* Ti2OsPtSb2 (space group I-42d): r²SCAN number of electrons in occupied 5s states per Sb atom 1.6, occupied Sb 5s band center relative to the valence band maximum -10.12 eV, number of electrons in occupied 5p states per Sb atom 3.6, occupied Sb 5p band center relative to the valence band maximum -3.70 eV
* NaLi$_2$AsI$_6$ (space group R3, No. 146): r2SCAN+rVV10 electron effective mass m$_n$* (density of states) 9.7 mₑ, effective density of states in the conduction band at room temperature 7.6e+20 per cm³, energy distance from the lowest conduction band to the next 0.00 eV, hole effective mass m$_h$* 2.2 mₑ, density-of-states mass m$_d$* for holes 5.6 mₑ, VB effective density of states at room temperature 3.3e+20 per cm³
* YBS$_3$ (space group P2$_1$/c, No. 14): r²SCAN band-gap shift per unit pressure -22.9 meV/GPa, calculated dE_g/d ln V 1.37 eV, calculated volume deformation potential of the minimum direct band gap 1.87 eV, K 59.6 GPa
* Tl$_6$ICl$_5$ (space group C2/m, No. 12): HSE calculated smallest direct band-gap energy E$_g$,dir 2.78 eV, calculated E$_g$^SOC 2.54 eV, calculated direct gap E$_g$,dir with spin-orbit coupling included 2.54 eV
* BaCuP$_2$O$_7$ (space group P$\bar{1}$, No. 2): r2SCAN+U number of electrons in occupied 5p states per Ba atom 6.0, occupied Ba 5p band center relative to the valence band maximum -10.10 eV, number of electrons in occupied 3d states per Cu atom 9.2, occupied Cu 3d band center relative to the valence band maximum -3.06 eV, number of electrons in occupied 3p states per P atom 1.1, occupied P 3p band center relative to the valence band maximum -5.23 eV
* alpha-NaHg: r²SCAN single-crystal elastic constant C44 10.5 GPa, single-crystal elastic constant C55 8.2 GPa, single-crystal elastic constant C66 8.8 GPa
* Sc3AgGa2 (space group P4/mmm): r²SCAN calculated E$_g$ 0.00 eV
* silicon monotelluride (SiTe) (space group C2, No. 5): HSE calculated E$_g$ 0.91 eV; vs experiment: SiTe (amorphous): optical gap 1.24 eV (mobility edge to mobility edge transition, pump-probe reflectivity)
* monazite-type lead(II) chromate: r²SCAN single-crystal elastic constant C44 26.9 GPa, single-crystal elastic constant C55 14.3 GPa, single-crystal elastic constant C66 17.5 GPa, single-crystal elastic constant C15 2.3 GPa, single-crystal elastic constant C25 -6.9 GPa, single-crystal elastic constant C35 -2.4 GPa
* AgBi$_3$S$_5$ (space group C2/m, No. 12): r2SCAN shifted to the HSE06 gap + SOC calculated optical absorption onset relative to E$_g$ 0.08 eV, photon energy hν at the 10 per micron onset of direct absorption 1.59 eV, direct absorption coefficient at 589 nm 28 per μm, ideal solar cell efficiency for a 0.5 μm thick absorber with direct absorption only 21.3 %
* Ra$_2$BiFeO$_6$ (space group Fm$\bar{3}$m, No. 225): r2SCAN+U modulus of the Fe atomic spin moment with SO coupling 3.93 μB
* Sc$_4$MgCuGa$_2$ (space group R$\bar{3}$m, No. 166): r²SCAN bulk modulus B$_0$ 80 GPa
* ScZrTi$_2$N$_4$ (space group P2/m, No. 10): r²SCAN partial DOS of Sc 3d states at E$_F$ per eV and Sc atom 0.26, partial DOS of Zr 4d states at E$_F$ per eV and Zr atom 0.40, partial DOS of Ti 3d states at E$_F$ per eV and Ti atom 0.94, partial DOS of N 2p states at E$_F$ per eV and N atom 0.097
* Ag$_6$RhBr$_{12}$ (space group R$\bar{3}$, No. 148): r2SCAN+rVV10 principal component of the electric field gradient at the silver site 4.35 ×10²¹ V/m², Ag quadrupolar asymmetry parameter η$_Q$ 0.47, principal component of the electric field gradient at the rhodium site 0.60 ×10²¹ V/m², Rh quadrupolar asymmetry parameter η$_Q$ 0.00
* Hf$_4$CuIn (space group P4/mmm, No. 123): r²SCAN principal component of the electric field gradient at the copper site -4.34 ×10²¹ V/m², Cu quadrupolar asymmetry parameter η$_Q$ 0.00, magnitude of the Cu quadrupole coupling constant 23.1 MHz, highest nuclear quadrupole resonance frequency of copper 11.5 MHz, principal component of the electric field gradient at the indium site -12.9 ×10²¹ V/m², In quadrupolar asymmetry parameter η$_Q$ 0.00
* RuRb2Cl2F4 (space group No. 12): r2SCAN+rVV10 electron effective mass m$_n$* (density of states) 13 mₑ, effective density of states in the conduction band at room temperature 1.2e+21 per cm³, separation between the lowest conduction band and the next one of the same spin 0.25 eV, hole effective mass m$_h$* 9.7 mₑ, density-of-states mass m$_d$* for holes 8.0 mₑ, VB effective density of states at room temperature 5.7e+20 per cm³
* TaMoSe$_4$ (space group P$\bar{6}$m2, No. 187): r2SCAN+rVV10 bulk modulus B$_0$ 49 GPa
* Ti$_2$GaB$_2$ (space group Cmmm, No. 65): r²SCAN average Bader volume of Ti 9.5 Å^3, average Bader volume of Ga 17.1 Å^3, average Bader volume of B 9.9 Å^3
* Ba$_2$SrO$_3$ (space group Immm, No. 71): r²SCAN m$_e$* along a 0.39 mₑ, c-axis electron effective mass 0.45 mₑ, electron effective mass along b 1.0 mₑ
* Sr2Al2GeO7 (space group P21): HSE calculated smallest direct band-gap energy E$_g$,dir 5.57 eV, calculated E$_g$^SOC 5.37 eV
* Sc3Ni2In4 (space group P-6): r²SCAN average interband ε₂ between 800 and 2500 nm 28
* Zr$_9$Mo$_4$Si (space group P6$_3$/mmc, No. 194): r²SCAN DOS at the Fermi level 0.75 per eV per atom
* Sr2Fe2P2N (space group C2/m): r²SCAN ΔE$_f$ -0.94 eV atom⁻¹
* Ac$_2$MgMoO$_6$ (space group P$\bar{1}$, No. 2): r2SCAN+U electron effective mass 2.40 mₑ